VDyO₄ (space group I4₁/amd, tetragonal), negative charge carriers (e⁻) by HSE → Seebeck coefficient (1e+18 cm⁻³ doping, 300 K) -507 μV/K, Seebeck coefficient (1e+19 cm⁻³ doping, 300 K) -311 μV/K, Seebeck coefficient (1e+20 cm⁻³ doping, 300 K) -134 μV/K, Seebeck coefficient (1e+21 cm⁻³ doping, 300 K) -35 μV/K
akimotoite (MgSiO3) (space group R-3), electrons by r²SCAN+SOC → Seebeck coefficient (1e+18 cm⁻³ doping, 300 K) -378 μV/K, Seebeck coefficient (1e+19 cm⁻³ doping, 300 K) -189 μV/K, Seebeck coefficient (1e+20 cm⁻³ doping, 300 K) -57 μV/K
Al₄BaS₇ (space group Pmn2₁, orthorhombic), holes by r²SCAN+SOC → Seebeck coefficient (1e+18 cm⁻³ doping, 300 K) 618 μV/K, Seebeck coefficient (1e+19 cm⁻³ doping, 300 K) 419 μV/K, Seebeck coefficient (1e+20 cm⁻³ doping, 300 K) 222 μV/K, Seebeck coefficient (1e+21 cm⁻³ doping, 300 K) 48 μV/K
NbCu₃Se₃S (space group R3m, rhombohedral), holes by r²SCAN+SOC → Seebeck coefficient (1e+18 cm⁻³ doping, 300 K) 522 μV/K, Seebeck coefficient (1e+19 cm⁻³ doping, 300 K) 332 μV/K, Seebeck coefficient (1e+20 cm⁻³ doping, 300 K) 181 μV/K, Seebeck coefficient (1e+21 cm⁻³ doping, 300 K) 68 μV/K
Al₅C₃N (space group P6₃mc, hexagonal), holes by r²SCAN+SOC (remark: The undoped crystal's own electrons and holes change the coefficient by 10 μV/K or more up to 10¹⁸ per cm³ at 900 K, and the second set's often at heavier doping and lower temperature too. Those values hang on the gap, and on giving electrons and holes the same relaxation time. r2SCAN usually makes a gap too narrow. HSE06 gives these bands a gap of 1.62 eV) → Seebeck coefficient (1e+18 cm⁻³ doping, 300 K) 672 μV/K, Seebeck coefficient (1e+19 cm⁻³ doping, 300 K) 474 μV/K, Seebeck coefficient (1e+20 cm⁻³ doping, 300 K) 274 μV/K, Seebeck coefficient (1e+21 cm⁻³ doping, 300 K) 77 μV/K
LiP5 (space group Pna21), holes by r²SCAN+SOC → Seebeck coefficient (1e+18 cm⁻³ doping, 300 K) 561 μV/K, Seebeck coefficient (1e+19 cm⁻³ doping, 300 K) 364 μV/K, Seebeck coefficient (1e+20 cm⁻³ doping, 300 K) 177 μV/K, Seebeck coefficient (1e+21 cm⁻³ doping, 300 K) 50 μV/K
orthorhombic MgLiN, holes by HSE06+SOC → Seebeck coefficient (1e+18 cm⁻³ doping, 300 K) 665 μV/K, Seebeck coefficient (1e+19 cm⁻³ doping, 300 K) 469 μV/K, Seebeck coefficient (1e+20 cm⁻³ doping, 300 K) 283 μV/K, Seebeck coefficient (1e+21 cm⁻³ doping, 300 K) 137 μV/K
AgMg2GaSe4 (space group I-42m), holes by r²SCAN+SOC → Seebeck coefficient (1e+18 cm⁻³ doping, 300 K) 626 μV/K, Seebeck coefficient (1e+19 cm⁻³ doping, 300 K) 431 μV/K, Seebeck coefficient (1e+20 cm⁻³ doping, 300 K) 259 μV/K, Seebeck coefficient (1e+21 cm⁻³ doping, 300 K) 124 μV/K